Calculated properties

DFT (PBEsol) run on chalcopyrite-type P2SnZn, under uniaxial strain of +3% in the [110] direction finished: volume = 23 Å³ per atom